crystal & case & theory & remark & result \\
\hline
wurtzite AlN co-doped with Be (12.5% of cation sites) and Ge (12.5% of cation sites) & fully relaxed, single Al$_{36}$Be$_6$Ge$_6$N$_{48}$ SQS, single domain & DFT-r2SCAN & the same calculation in r2SCAN+rVV10 missed its lab check & piezoelectric constant d33 4.1 pm/V; piezoelectric constant d31 -1.7 pm/V; piezoelectric constant d15 -2.1 pm/V; piezoelectric constant d33,f of a clamped film (along c) 3.20 pm/V \\
Nd-substituted wurtzite AlN (25% cation-site substitution) & fully relaxed, single Al$_{36}$Nd$_{12}$N$_{48}$ SQS, single domain & DFT-HSE06 & the same calculation in r2SCAN+rVV10 missed its lab check & piezoelectric constant d33 8.6 pm/V; piezoelectric constant d31 -4.3 pm/V; piezoelectric constant d15 -7.2 pm/V; piezoelectric constant d33,f of a clamped film (along c) 5.26 pm/V \\
polar orthorhombic (Pca21) ZrO$_2$ with N on 6.25% of the anion sites and compensating vacancies on 3.12% of the O sites & stress-free Zr$_{32}$O$_{58}$N$_4$ cell, monodomain, 1 = long axis, 3 = polarization direction with fluorite as the nonpolar reference & DFT-PBEsol & not checked against measurements; the polar phase is strongly distorted; a more distorted form of the stress-free polar phase is lower & piezoelectric constant d33 -0.2 pm/V; piezoelectric constant d31 -0.1 pm/V; piezoelectric constant d32 -2.0 pm/V; piezoelectric constant d15 1.5 pm/V; piezoelectric constant d24 15.6 pm/V; piezoelectric constant d33,f of a clamped film (along c) -0.90 pm/V \\
polar Pca2₁ ZrO$_2$ containing Pb on 9.38% of cation sites together with compensating O-site vacancies on 4.69% of O sites & zero external stress, one Zr$_{29}$Pb$_3$O$_{61}$ SQS supercell, one domain, index 1 for the long axis and 3 for the polar axis, pointing along P relative to fluorite & DFT-HSE06 & not checked against measurements & piezoelectric constant d33 -2.8 pm/V; piezoelectric constant d31 -2.3 pm/V; piezoelectric constant d32 -8.2 pm/V; piezoelectric constant d15 -10.0 pm/V; piezoelectric constant d24 7.2 pm/V; piezoelectric constant d33,f of a clamped film (along c) -5.68 pm/V \\